Simulation summary

Crystal; Space group; Case; Method; Remark; Result
4H-SiC; P63mc; interstitial Fe, in its lowest form at each charge; DFT-r2SCAN; not checked against measurements; "minimum principal component of the elastic dipole tensor for q = 0 (positive = expansive) 11.9 eV; intermediate principal elastic dipole component, charge 0 (sign convention: positive = expansive) 14.7 eV; maximum eigenvalue of the elastic dipole tensor P_ij for q = 0 (positive = expansive) 14.7 eV"
monoclinic HfO₂; P2₁/c, no. 14; tin at the hafnium position, lowest-energy structure taken separately for each charge; DFT-r2SCAN; not checked against measurements; "lowest eigenvalue of the elastic dipole tensor in charge state -2, with the Fermi level at the VBM (positive for lattice expansion) 15.5 eV; median eigenvalue of P_ij for q = -2 and E_F = E_v (positive = lattice expansion) 17.1 eV; largest principal value of the elastic dipole tensor in charge state -2 with the Fermi level at the VBM (positive for lattice expansion) 25.9 eV"
wurtzite AlN; P63mc; Ge on Al's site next to a vacancy of N, in its lowest form at each charge; DD-r2SCAN; not checked against measurements; "lowest eigenvalue of the elastic dipole tensor in charge state +2, with the Fermi level at the VBM (positive for lattice expansion) -6.0 eV; median eigenvalue of P_ij for q = +2 and E_F = E_v (positive = lattice expansion) -3.4 eV; largest principal value of the elastic dipole tensor in charge state +2 with the Fermi level at the VBM (positive for lattice expansion) 14.5 eV"